Calculated properties

r2SCAN+SOC predicts that the Cs_K defect in K₂HfNbO₆ (space group Fm3̄m, No. 225) (1 of 8 replaced) (remark: doubtful: it includes the strain energy of another functional's geometry) has a substitution energy E<sub>sub</sub> of 1.22 eV.